Computed values

- hexagonal HfTe [#187], 8 GPa: LDA calculated band gap 0.00 eV
- tetragonal Ti6Ga2C [#123]: HSE06 (remark: without LO-TO splitting) highest zone-center phonon 722 cm⁻¹
- Fe2Pd4CuPt [Cmmm], at 12 GPa: PBEsol density of states within about 0.2 eV of the Fermi level 0.678 states/eV per atom, spin polarisation near the Fermi level -33.71 %, largest spin moment on one atom 3.166 μB
- Ti4GaC2Se [P-6m2]: PBEsol phonon-limited resistivity at 300 K 18.4 μΩ cm
- cubic Ru3Pt [#221]: r2SCAN density of states within about 0.2 eV of the Fermi level 0.972 states/eV per atom, mean Fermi velocity 6.295 10⁵ m/s
- SrSn2Ge2 [P-3m1]: HSE06 density of states within about 0.2 eV of the Fermi level 0.222 states/eV per atom
- rhombohedral AlGa4P4Sb [#160]: PBEsol (remark: doubtful) lattice thermal conductivity along the c axis at 300 K 10.51 W/(m K)
- triclinic SrAgI3Br3 [#1]: PET-OMAD-S (machine-learned potential) (remark: doubtful: the cell and its end members may not have kept one structure) energy of mixing from SrAgBr6 and SrAgI6 in the P-1 structure -6.026 meV/atom